InBiO<sub>3</sub> in Pnma by r²SCAN → bulk modulus K 148 GPa